First-principles data

Task: estimate the G0W0 from r²SCAN + r²SCAN relaxation energies result for an arsenic-for-oxygen substitution in c-In₂O₃ (remark: an unsure finite-size correction; a charge may not be stable; the host's gap may be too narrow; a doubtful quasiparticle; not converged with the cell's size; not checked against measurements).
Answer: E(4+/3+) - E_VBM 1.50 eV

Q: What does DD-RSH-CAM give for Ir on Zr's site in monoclinic ZrO2 (P21/c) (remark: spin-orbit coupling matters here, and is left out; less sure for a partly filled d or f shell)?
A: The E(2+/+) - E_VBM is 1.67 eV, the E_CBM - E(2+/+) is 4.62 eV, the E(+/0) - E_VBM is 2.18 eV, the E_CBM - E(+/0) is 4.11 eV, the E(0/-) - E_VBM is 3.12 eV and the E_CBM - E(0/-) is 3.17 eV.

Q: What does DD-RSH-CAM give for a magnesium-for-titanium substitution in anatase TiO₂ (I4₁/amd)?
A: The E(4+/+) - E_VBM is 1.26 eV and the E_CBM - E(4+/+) is 3.40 eV.

Q: What does HSE06 give for a carbon-for-oxygen substitution in HfO₂ (Pca2₁) (most stable geometry for each charge state) (remark: not checked against measurements)?
A: The E(+/-) - E_VBM is 3.07 eV, the pressure coefficient of ε(+1/-1) − EV is 3 meV/GPa and the pressure coefficient of the depth of the (+1/-1) charge transition level below the conduction band edge is 6 meV/GPa.

Task: estimate the HSE06 result for a silver-for-silicon substitution in zinc blende GeSi (F4̄3m) (remark: less sure for a partly filled d or f shell; a charge may not be stable).
Answer: E(-/2-) - E_VBM 0.95 eV and E_CBM - E(-/2-) 0.14 eV

Q: What does G0W0 from r²SCAN + r²SCAN relaxation energies give for a tungsten-for-copper substitution in cuprite (Cu₂O) (remark: spin-orbit coupling matters here, and is left out; less sure for a partly filled d or f shell; a charge may not be stable; a doubtful quasiparticle; not converged with the cell's size; not checked against measurements)?
A: The E(0/-) - E_VBM is 1.13 eV.

Q: What does HSE06 give for a sulfur-for-oxygen substitution in beta-Ga₂O₃ (most stable geometry for each charge state) (remark: not checked against measurements)?
A: The E(2+/0) - E_VBM is 1.56 eV, the pressure coefficient of ε(+2/0) − EV is 1 meV/GPa and the pressure coefficient of the depth of the (+2/0) charge transition level below the conduction band edge is 46 meV/GPa.

Q: What does r²SCAN with HSE06 band edges give for sodium at a substitutional site in diamond-cubic Ge (Fd3̄m) (remark: an unsure finite-size correction; spin-orbit coupling matters here, and is left out; a charge may not be stable; this method missed its lab check)?
A: The E(-/3-) - E_VBM is 0.60 eV and the E_CBM - E(-/3-) is 0.16 eV.

Q: What does r2SCAN give for a defect pair of a phosphorus-for-nitrogen substitution and a hydrogen interstitial defect in α-GaN (most stable geometry for each charge state) (remark: not checked against measurements)?
A: The E(+/-) - E_VBM is 2.07 eV, the pressure coefficient of ε(+1/-1) − EV is -8 meV/GPa and the pressure coefficient of the depth of the (+1/-1) charge transition level below the conduction band edge is 43 meV/GPa.

Q: What does HSE06 give for a rhodium interstitial defect in 4H-SiC (most stable geometry for each charge state) (remark: the spin is unsure; not checked against measurements)?
A: The E(+/0) - E_VBM is 1.29 eV, the pressure coefficient of ε(+1/0) − EV is 20 meV/GPa and the pressure coefficient of the depth of the (+1/0) charge transition level below the conduction band edge is -18 meV/GPa.

Task: estimate the HSE06 + a hydrogenic model with r²SCAN's band mass result for a hydrogen interstitial defect in zinc blende InAs (F4̄3m) (remark: spin-orbit coupling matters here, and is left out; this method missed its lab check).
Answer: E(+/0) - E_VBM 0.43 eV and E_CBM - E(+/0) 0.00 eV

Q: What does rev-vdW-DF2 give for substitutional O at an inner N site in a freestanding MoSi₂N₄ monolayer (remark: a shallow level, mostly set by the cell's size; depends on the cell's size; such values missed their lab check)?
A: The E(+/0) - E_VBM is 1.37 eV, the E_CBM - E(+/0) is 0.40 eV and the Fermi-level position of the +1/0 charge-state transition, with the vacuum level as zero is -4.21 eV.

Task: estimate the PBEsol on r²SCAN geometries result for a single Mo interstitial in a-C:H with 36% H content (averaged over the lowest-energy site in each cell) (remark: not checked against measurements; the glass is a bond-switching model; charge or spin leaves the guest in some cells; this method may prefer other sites; inside a band).
Answer: E(2+/+) - E_VBM -1.15 eV

Task: estimate the r²SCAN+rVV10 on r²SCAN geometries result for Mo_i in amorphous HfSiO₄ (averaged over the lowest-energy site in each cell) (remark: not checked against measurements; a learned potential made the glass; charge or spin leaves the guest in some cells).
Answer: E(+/0) - E_VBM 3.60 eV

Q: What does HSE06 + a hydrogenic model with r²SCAN's band mass give for a magnesium interstitial defect in γ-InSe (R3m) (remark: a lower state may be missing; not converged with the cell's size; this method missed its lab check)?
A: The E(+/0) - E_VBM is 1.14 eV and the E_CBM - E(+/0) is 0.02 eV.

When Si (Fd-3m) is measured, the defect level below the conduction band is 175 meV (single crystal, for H, donor (0/+), bond-centred H, electron emission activation energy, Laplace DLTS).
Q: What does r²SCAN with HSE06 band edges give for H on Si's site in diamond cubic Si (Fd-3m) (remark: not converged with the cell's size; this method missed its lab check)?
A: The E(+/0) - E_VBM is 0.32 eV and the E_CBM - E(+/0) is 0.82 eV.